Calculated properties

crystal, system, method, remark, result
single gas-phase pair of neutral Se and Pd atoms, "most stable electronic state found, E = 0 for the dissociated atoms", scalar-relativistic Hartree-Fock, not checked against measurements; the basis may hold a barely bound electron too tightly, two-body interaction energy at 0.35 Å separation 6439.6 eV
gaseous SiCpH2, name: (cyclopentadienyl)dihydridosilicon, CCSD(T)//ωB97X-D3(BJ), not checked against measurements, "VIE 7.59 eV; adiabatic IE 6.16 eV; vertical first electron affinity 0.91 eV; electron affinity (adiabatic, anion rearranged) 1.61 eV; anion vertical detachment energy (after anion rearrangement) 2.35 eV"